Computed values

Formula	Symmetry	Theory	Result
AuAg₄	I4/m	SevenNet-l3i5 (machine-learned potential)	frequency of the lowest Γ-point optical mode (negative values denote imaginary frequencies) 79.70 cm⁻¹
Ti₃TaCo₄	P4/mmm	PBEsol+DMFT	largest long-lived d-shell local moment in the paramagnetic state 0.327 Bohr magnetons; largest instantaneous d-shell moment m_inst 1.624 Bohr magnetons; quasiparticle mass enhancement factor m*/mb 1.472